Simulation summary

Task: estimate the HSE06 result for an osmium-on-aluminum substitution in AlN (charge 0, spin 1/2, about Cs symmetry, nucleus: Al with 4 N at 1.86 to 1.89 Å, 3.12 Å from the atom with the most spin, mean of 2 alike).
Answer: ²⁷Al quadrupolar coupling constant -2.13 MHz, EFG asymmetry parameter η 0.54, ∫(ρ↑ − ρ↓) dV over the atom's Voronoi cell 0.012 electrons, site-projected net spin of s character (PAW sphere) -0.001 electrons and d contribution to the site's PAW-sphere spin magnetisation 0.003 electrons